lithium niobate-structured LiTaO₃(10−10) covered by Ga(010) / r2SCAN+rVV10 / spacing: 1.25 Å
BaₓCa₁₋ₓSnO₃ (x = 0.5)/PbZrO₃ heterojunction, pseudomorphic on Ba₀.₅Ca₀.₅SnO₃(001) / a dielectric-dependent hybrid with spin–orbit coupling / hole barrier from the first layer into the second: -1.532 eV / calculated first layer's gap: 4.005 eV / calculated second layer's gap: 3.384 eV
largely disordered Mg/Al₂O₃ interface, with 2 interfacial O atoms per nm² / r2SCAN with HSE06 band edges (remark: a learned potential made the glass; doubtful) / hole barrier: 5.152 eV
Pm-3m YPt3(110) on Pca21 ZrO2(110) / r2SCAN+rVV10 (remark: this method failed a lab check: work of separation) / work of separation: 1.91 J/m²
NaHoS₂(10-14)/PtP₂(100) interface / r2SCAN+rVV10 with HSE06 band edges (remark: 4f levels left out) / valence offset (film less substrate): -1.83 eV / conduction offset (film less substrate): -0.48 eV
Hf(0001)/Ti₃AlN(111) / r2SCAN+rVV10 / work of separation: 4.09 J/m² / shortest distance across: 2.10 Å / contact potential: -0.41 eV
Sb(0001)/SiSe₂(100) Schottky contact / r2SCAN+rVV10 with HSE06 band edges (remark: this method failed a lab check: a barrier's change between two metals on one substrate) / electron barrier: 0.60 eV / hole barrier: 2.06 eV
InP(110)/BaSiO₃(001) interface / r2SCAN+rVV10 with HSE06 band edges / valence offset (film less substrate): 2.22 eV / conduction offset (film less substrate): -2.85 eV
ZnSnF₆(01-12)/trigonal GeO₂(10-10) / r2SCAN+rVV10 / shortest distance across: 1.75 Å
TiC on BeTe(001) / r2SCAN / interface energy: 0.67 J/m²
HgI2 on In2Se3-tet / HSE06 with r2SCAN's spin-orbit shift / calculated lower sheet's gap: 1.504 eV / calculated upper sheet's gap: 2.560 eV
GaP channel with a B₀.₉Ti₀.₁O₁.₅₅ dielectric / r2SCAN with hybrid band edges (remark: a learned potential made the glass; this method failed its lab check) / electron barrier: 2.242 eV / hole barrier: 4.193 eV
crystalline Ti3Hf on amorphous HfO2 with 2 O/nm² between them / r2SCAN with HSE06 band edges (remark: a learned potential made the glass; doubtful) / hole barrier: 4.492 eV
Ag₂SiS₃(001)/Bi₂MgO₆(100) interface / r2SCAN+rVV10 with HSE06 band edges / valence offset (film less substrate): 1.48 eV / conduction offset (film less substrate): 2.92 eV
largely disordered Zn on amorphous ZrO2 with 7 O/nm² between them / r2SCAN (remark: a learned potential made the glass; this method failed its lab check) / effective work function: 4.438 eV
Pt₂Si(112)/Si₃Ge(112) [diamond structure (110)] / r2SCAN+rVV10 / shortest distance across: 2.33 Å / interface dipole: 0.65 eV
cubic ZrO₂(110) (distorted by relaxation)/WC(11-20) / r2SCAN+rVV10 (remark: this method missed its lab check) / static permittivity of the film's bulk crystal along the normal: 37.8 / electronic permittivity of the film's bulk crystal along the normal: 5.33
F-43m ZnS(110) on Pnma YF3(010) / r2SCAN+rVV10 / work of separation: 0.31 J/m² / shortest distance across: 2.09 Å / interface dipole: 0.04 eV
TiW(110) [bcc (110)]/SiGe(110) / r2SCAN+rVV10 / shortest distance across: 2.45 Å / interface dipole: -0.25 eV
Cu as an interstitial at the interface of AlAs on GaAs(001), 1.56×10¹⁴ per cm² / r2SCAN / segregation energy (from the interior of GaAs): -0.16 eV / segregation energy (from the interior of AlAs): 0.00 eV / partition energy (inside AlAs less inside GaAs): -0.17 eV
HfZr/HfO₂ interface / r2SCAN with HSE06 band edges (remark: a learned potential made the glass; doubtful) / hole barrier: 4.352 eV
Sn₂S₃(001)/GeSb₂Te₄(0001) interface / r2SCAN+rVV10 with HSE06 band edges / valence offset (film less substrate): -0.70 eV
Imm2 Cu2SnTe3(101) on P63/mmc Ho(0001) / r2SCAN+rVV10 / work of separation: 2.49 J/m² / shortest distance across: 2.66 Å / contact potential: 1.09 eV
BaₓPb₁₋ₓTiO₃ (x = 0.5)/KₓAg₁₋ₓNbO₃ (x = 0.5) heterojunction, pseudomorphic on K₀.₅Ag₀.₅NbO₃(001) / a dielectric-dependent hybrid with spin–orbit coupling (remark: this method failed a lab check: barrier for electrons) / electron barrier from the first layer into the second: -0.376 eV
ZrO2-terminated cubic perovskite-structured BaZrO₃(001) covered by Cu(111) / r2SCAN+rVV10 with HSE06 band edges / electron barrier: 1.68 eV
NiSi(001)/Y₂MoO₆(110) / r2SCAN+rVV10 / shortest distance across: 1.64 Å / interface dipole: -1.08 eV
trigonal SiO₂(10-10)/Nb₂O₅(100) interface / r2SCAN+rVV10 with HSE06 band edges / valence offset (film less substrate): -1.07 eV / conduction offset (film less substrate): 2.68 eV
K/Cd₂SeTe(001) / r2SCAN / interface energy: -1.90 J/m²
WB₂(10-12)/hexagonal Si₃N₄(10-10) / r2SCAN+rVV10 / shortest distance across: 1.72 Å / interface dipole: -0.86 eV
4H-SiC channel with a Hf₂Sc₂O₇ dielectric / r2SCAN with hybrid band edges (remark: a learned potential made the glass; this method failed a lab check: barrier for electrons) / electron barrier: 0.859 eV
C₄₉-TiSi₂/Si(111), with Mo segregation / r2SCAN / interface energy: 1.04 J/m²
R-3c Al2O3(01-12) on P63mc AlN(10-10) / r2SCAN+rVV10 / work of separation: 1.60 J/m² / shortest distance across: 1.85 Å / interface dipole: -0.12 eV